First-principles data

[HSE] Mg-Pd-Sn compound Mg₅PdSn (P4/mmm, tetragonal): N(E) within ~0.2 eV of E_F = 0.221 states/eV per atom
[BEEF-vdW] Mg-Y-Cu-Ga compound MgYCuGa (F4̄3m, cubic): N(E) within ~0.2 eV of E_F = 0.359 states/eV per atom, Fermi-surface average of v_F = 7.163 10⁵ m/s
[DFT-LDA] ZrSn₂Se₆ (zirconium tin selenide) (C2/m, monoclinic), lattice fixed to that of ZrSn₂S₆: N(E) within ~0.2 eV of E_F = 0.193 states/eV per atom
[r²SCAN+rVV10] W-Mn-Cr compound W₂MnCr₃ (Amm2, orthorhombic): N(E) within ~0.2 eV of E_F = 0.815 states/eV per atom